HSE06 run on pyrochlore Mn₂Tl₂O₇ finished: E_g^HSE06 = 1.19 eV; vs lab value: optical gap = 1.6 eV (pyrochlore, 295 K, onset of optical conductivity, with absorption tail below, reflectance)
r2SCAN run on LuScO3 (Pnma) finished: crystal density = 7.48 g/cm3, formation energy with respect to competing phases = 43 meV per atom, cohesive energy of the solid = 7.19 eV/atom